Simulation summary

We ran RPBE on an ordered alloy with Pd on 1 of 16 Ru sites in Ru [P63/mmc] (neutral Ru15Pd cell of symmetry P-6m2) and found that its mean lattice constant a (of the host's cell) is 2.739 Å and its mean lattice constant c (of the host's cell) is 4.326 Å.

When an ordered alloy formed by replacing 1 out of every 16 Cu atoms with P in Cu [#225] (neutral Cu15P cell, space group Im-3m) is calculated with RPBE, the mean lattice constant a (of the host's cell) is 3.675 Å.

We ran DFT-PBEsol on an ordered alloy formed by replacing 1 out of every 8 Ti atoms with Co in TiN (titanium nitride) [#225] (neutral Ti7CoN8 cell of symmetry Fm-3m) and found that its mean lattice constant a (of the host's cell) is 4.196 Å.

When an ordered alloy formed by replacing 1 out of every 16 Mo atoms with Ca in Mo [#229] (Mo15Ca cell in Pm-3m, no net charge) is calculated with DFT (r2SCAN), the mean lattice constant a (of the host's cell) is 3.174 Å.